Calculated properties

Formula, System, Method, Remark, Result
O dangling bond (backed by one Si) near the interface of SiO2 on Si0.75Ge0.25(001) strained to Si, "5.3 Å into the amorphous SiO2 from interface 1, total charge 0, reaction: O-H + H′2 → O-H′ + HH′", HISS, one path at one site in one model; the reactants have a lower arrangement; the same calculation in HSE06 missed its lab check, energy of the initial state relative to the neutral passivated site alone and H2 in the gas 0.13 eV
O dangling bond (backed by one Ge) near the interface of GeO2 on Ge(001), "5.0 Å into the amorphous GeO2 from interface 2, total charge 0, reaction: O-H + H′2 → O-H′ + HH′", r²SCAN+rVV10, one path at one site in one model; not checked against measurements, energy of the initial state relative to the neutral passivated site alone and H2 in the gas -0.14 eV; energy of the transition state relative to the neutral passivated site alone and H2 in the gas 2.63 eV; energy of the final state relative to the neutral passivated site alone and H2 in the gas -0.14 eV